DFT results

SevenNet-0 (machine-learned potential) predicts that Hf$_{2}$MgO$_{5}$ in Cmcm (remark: without LO-TO splitting) has a highest optical phonon frequency at Γ of 689 cm⁻¹.
PET-OMAD-S (machine-learned potential) gives AgAuCa$_{2}$ in Fm$\bar{3}$m (remark: without LO-TO splitting) a highest optical phonon frequency at Γ of 207 cm⁻¹.
PBEsol gives C$_{2}$GaNb in P6$_{3}$mc (remark: without LO-TO splitting) a highest optical phonon frequency at Γ of 776 cm⁻¹.
PET-OMat-S (machine-learned potential) gives Fe3CoB4 in Pm (remark: without LO-TO splitting) a highest optical phonon frequency at Γ of 745 cm⁻¹.